Ge1 Si1 in R-3m, +2% [11-20] uniaxial strain, lateral dimensions fixed by DFT-PBEsol -> lowest optical phonon at the zone centre (negative if imaginary) 72.53 cm⁻¹
Al1 B2 Ga1 N4 in Amm2, +2% uniaxial strain parallel to [100] by GW (G₀W₀@PBE) -> theoretical smallest direct gap 4.476 eV